Calculated properties

Si dangling bond (backed by three N) with the Si replaced by P, near the interface of Si3N4 on the polar faces of Al0.25Ga0.75N, N-face (000-1) Al0.25Ga0.75N/a-Si3N4 interface 2, 5.1 Å into the Si3N4 | HSE06 (remark: one site in one model; shallow levels aren't counted; the defect moves or rebonds away from this site) | stable charge with the Fermi level at the VBM of Al0.25Ga0.75N 2 e | stable charge with the Fermi level at the CBM of Al0.25Ga0.75N -1 e
Al-vacancy defect near the interface between Al2O3 and Al0.25Ga0.75N(0001), 3.4 Å into Al0.25Ga0.75N from interface 1, Ga-face Al0.25Ga0.75N (0001) / Al2O3, 4-fold N coordination | HISS (remark: one site in one model; shallow levels aren't counted; the defect moves or rebonds away from this site; a broken-symmetry spin state) | stable charge with the Fermi level at the VBM of Al0.25Ga0.75N 4 e | stable charge with the Fermi level at the CBM of Al0.25Ga0.75N -3 e